Computed values

According to LDA, polar orthorhombic (Pca21) HfO₂ with Ca on 3.12% of the cation sites and compensating vacancies on 1.56% of the O sites (Hf₃₁CaO₆₃ SQS (one configuration), (111) film, in-plane strain -1% biaxial, single domain, long axis labelled 1, polarization axis labelled 3 with its sense taken from the fluorite parent) (remark: not checked against measurements) has an elastic constant C44 of 93 GPa, an elastic constant C55 of 96 GPa and an elastic constant C66 of 134 GPa.
At the r2SCAN+rVV10 level, a C atom (in C12H14Hf; bonded to 3 H and C; 2.4 Å above the adsorbate-free surface's top heavy atom) of the adsorbed product of the step O-H* + O-Hf(MeCp)2(OMe)* → (O)2Hf(MeCp)2* + MeOH (earlier: Hf(MeCp)2Me(OMe) binds at O-H and loses Me as CH4) on OH-terminated m-HfO₂(-111) (terminal OH: 2.3 nm⁻², bridging OH: 2.3 nm⁻²) (at a coverage of 0.76/nm²) (remark: the product may have lower forms) shows a bond length C-H of 1.09 Å and a bond length C-C of 1.49 Å.